Simulation summary

r²SCAN run on Ir3In2Al (space group P4/mmm) finished: V/N = 16 Å^3/atom